Calculated properties

We ran r2SCAN+rVV10 on AgPbBr3 in R-3, #148 and found that its bulk modulus B0 is 34 GPa.
We ran r2SCAN+rVV10 on cubic CsHgCl3 in Pm-3m and found that its mass density is 4.96 g/cm³, its decomposition energy (negative if stable) is 7 meV atom⁻¹ and its cohesive energy of the solid is 2.59 eV atom⁻¹.
When wurtzite cobalt(II) oxide in P6_3mc, #186 is calculated with r2SCAN+U+rVV10, the transport spin polarization for the optimal current direction is 0.0 %, the maximum altermagnetic spin splitting is 0.00 eV, the avg. altermagnetic splitting ΔE_avg is 0.000 eV and the altermagnetic (AM) stabilisation energy ΔE = min(E_non-AM) − min(EAM) is -36.0 meV per magnetic atom.
We ran hybrid DFT (HSE06) on LiSmS2 in P-3m1, #164 (remark: 4f levels left out) and found that its theoretical direct gap Eg^dir is 3.01 eV.
When MgFeF6 in C2/m, #12 is calculated with r2SCAN+U (remark: the magnetic order is undecided), the net spin moment is 0.50 Bohr magnetons per atom.
When L12 TiNi3 is calculated with DFT (r2SCAN), the enthalpy of formation is -0.45 eV atom⁻¹. Measurements on TiNi3 (hexagonal, P63/mmc) find a formation enthalpy of -139.3 kJ/mol, or -0.3609 eV/atom (298 K).
We ran DFT (r2SCAN) on hexagonal Gd2O2S in P-3m1 and found that its bulk modulus B0 is 121 GPa.
We ran r2SCAN+rVV10 on LiCdPS4 in I-4 and found that its net spin moment is 0.00 Bohr magnetons per atom.
When barium iodate in Pa-3, #205 is calculated with HSEsol, the atomic volume is 22.6 Å³ per atom.
When RbTcF8 in I4mm, #107 is calculated with DFT (r2SCAN), the enthalpy of formation is -2.21 eV atom⁻¹.
When CuSiO3 in Pmma is calculated with DFT (r2SCAN) (remark: the crystal is unstable), the energy cost of O2 loss is 2.52 eV per molecule.
We ran hybrid DFT (HSE06) on ZnPdF6 in R-3, #148 and found that its enthalpy of formation is -1.78 eV atom⁻¹.